Calculated properties

r2SCAN+rVV10 run on TiO2-terminated tetragonal SrTiO3(001), initially bare, with 5.0 O per nm² each replaced by 2 Br, removal of one surface atom as SrBr2(g), 1.21 nm² cell (remark: not checked against measurements; a rebuilt layer, which a real surface needn't reach; an upper bound) finished: ΔE_rem (minimum over sites found, any ligands supplied by the surface) = 2.78 eV